| crystal | space group | case | method | remark | result |
|---|---|---|---|---|---|
| NiTiO2Br2 | Pmm2 | - | LDA+U | - | net magnetization 0.33 μB per atom |
| ScTaFeCo | P4mm | - | r²SCAN | doubtful: it includes the strain energy of another functional's geometry | formation energy -0.17 eV per atom |
| Al$_2$ZrHf$_5$N$_2$ | Cm | neutral Zr antisite on the Hf site (site 3 of 5), 30-atom cell | GGA-PBE | - | density of states N(E) averaged over approximately E$_F$ ± 0.4 eV 0.488 states/eV per atom |
| PbHg2Zn3Se6 | Cm | - | r²SCAN | - | calculated widest DOS gap near the Fermi level E$_F$ 1.289 eV; calculated energy gap between occupied and unoccupied states 1.289 eV |
| NaBiSSe | R3m | (11-20) surface, 8.2 Å film | HSE06@PBE | - | calculated VBM–CBM gap 2.30 eV |
| Janus PtSSe | - | - | PBE+D3(BJ) | - | formation energy -0.41 eV per atom |
| B2 cobalt aluminide | - | - | rev-vdW-DF2 | doubtful | density of states N(E) averaged over approximately E$_F$ ± 0.4 eV 0.441 states/eV per atom |
| Ga$_6$Te$_3$SeS$_2$ | - | ultrathin sheet | HSE | doubtful | VBM depth below vacuum 5.37 eV |
| AlGaAsSb | Pmm2 | Cd substituting for Ga, 1 in 8 | TPSS | doubtful: it includes the strain energy of another functional's geometry | ΔE$_{sub}$ 0.81 eV |
| MnBiSbTe4 | R3m | sheet, 1 layer | PBE+D3(BJ) | - | VBM depth below vacuum 4.45 eV |
| ZrHfCN | P4/mmm | - | SevenNet-0 (machine-learned potential) | - | formation energy -1.39 eV per atom |
| InGaSe2 | R3m | sheet, 2 layers | PBE+D3 | doubtful | electron affinity 4.73 eV |
| Hf$_3$S$_5$Se | - | ultrathin sheet | r²SCAN | - | electron affinity 5.07 eV |
| ZrN (zirconium nitride) | P6$_3$/mmc | C substituting for N, 5.56% C | r²SCAN | - | density of states N(E) averaged over approximately E$_F$ ± 0.4 eV 0.259 states/eV per atom |
| Si4GeC3 | P-43m | P substituting for Ge, 1 in 4 | GGA-PBE | - | ΔE$_{sub}$ -2.52 eV |
| (1 0 0)-oriented NbTiSi$_4$ surface | Pmma | 7.1 Å film | GGA-PBEsol | - | calculated VBM–CBM gap 0.00 eV |